At the r2SCAN level, an O vacancy with added H and F near the interface of amorphous Al2O3 on amorphous InGaZnO4 (0.2 Å into the amorphous InGaZnO4 from interface 1) (remark: one site in one model; a lower structure may be missing; not checked against measurements) shows a passivation reaction energy (negative if exothermic) exchanging atoms with H2 molecules and F2 molecules (Fermi level at mid-gap of amorphous InGaZnO4) of -5.07 eV and a passivation reaction energy (negative if exothermic) from HF (Fermi level at mid-gap of amorphous InGaZnO4) of -2.25 eV.